First-principles data

[r²SCAN] AlCu3Ti2 (P63/mmc): unscreened plasma frequency = 4.04 eV, Fermi-surface rms average of vF = 3.96 ×10⁵ m/s, resistivity–mean free path product (ρλ) = 12.8 ×10⁻¹⁶ Ω m², ħω_p,min = 3.80 eV, ħω_p (max) = 4.48 eV, resistivity–mean free path product along the best axis = 10.2 ×10⁻¹⁶ Ω m²
[r²SCAN] Al4Ga3InCa2 (P-4m2): unscreened plasma frequency = 4.70 eV, Fermi-surface rms average of vF = 8.56 ×10⁵ m/s, resistivity–mean free path product (ρλ) = 21.3 ×10⁻¹⁶ Ω m², ħω_p,min = 1.91 eV, ħω_p (max) = 5.60 eV, resistivity–mean free path product along the best axis = 15.5 ×10⁻¹⁶ Ω m²
[r²SCAN] Zr3Rh5Si2 (P4/mbm): unscreened plasma frequency = 3.92 eV, Fermi-surface rms average of vF = 3.89 ×10⁵ m/s, resistivity–mean free path product (ρλ) = 14.1 ×10⁻¹⁶ Ω m², ħω_p,min = 1.96 eV, ħω_p (max) = 6.19 eV, resistivity–mean free path product along the best axis = 6.21 ×10⁻¹⁶ Ω m²
[r²SCAN] Sc2Rh5SnSi2 (P4/mbm): unscreened plasma frequency = 3.97 eV, Fermi-surface rms average of vF = 5.01 ×10⁵ m/s, resistivity–mean free path product (ρλ) = 17.3 ×10⁻¹⁶ Ω m², ħω_p,min = 2.00 eV, ħω_p (max) = 6.28 eV, resistivity–mean free path product along the best axis = 7.40 ×10⁻¹⁶ Ω m²
[r²SCAN] Ga3Ir2Co (P4/mmm): unscreened plasma frequency = 4.39 eV, Fermi-surface rms average of vF = 6.48 ×10⁵ m/s, resistivity–mean free path product (ρλ) = 17.8 ×10⁻¹⁶ Ω m², ħω_p,min = 2.76 eV, ħω_p (max) = 5.01 eV, resistivity–mean free path product along the best axis = 13.6 ×10⁻¹⁶ Ω m²
[r²SCAN] In3GaSn2 (Cmmm): unscreened plasma frequency = 7.52 eV, Fermi-surface rms average of vF = 11.3 ×10⁵ m/s, resistivity–mean free path product (ρλ) = 10.6 ×10⁻¹⁶ Ω m², ħω_p,min = 4.84 eV, ħω_p (max) = 9.98 eV, resistivity–mean free path product along the best axis = 6.45 ×10⁻¹⁶ Ω m²
[r²SCAN] AgFeSc3 (P21/m): unscreened plasma frequency = 1.92 eV, Fermi-surface rms average of vF = 2.12 ×10⁵ m/s, resistivity–mean free path product (ρλ) = 33.6 ×10⁻¹⁶ Ω m², ħω_p,min = 1.49 eV, ħω_p (max) = 2.51 eV, resistivity–mean free path product along the best axis = 24.7 ×10⁻¹⁶ Ω m²
[r²SCAN+rVV10] MgY4Te5 (I4/m): unscreened plasma frequency = 3.52 eV, Fermi-surface rms average of vF = 5.14 ×10⁵ m/s, resistivity–mean free path product (ρλ) = 22.4 ×10⁻¹⁶ Ω m², ħω_p,min = 2.95 eV, ħω_p (max) = 4.43 eV, resistivity–mean free path product along the best axis = 15.4 ×10⁻¹⁶ Ω m²